DFT results

| compound | space group | case | method | ionisation energy [eV] |
|---|---|---|---|---|
| (11-20) wurtzite indium nitride surface | P6_3mc | 9.0 Å film | r²SCAN0 | 6.37 |
| CdZnS2 | P3m1 | (11-20) surface, 5.9 Å film | HSE03 | 6.63 |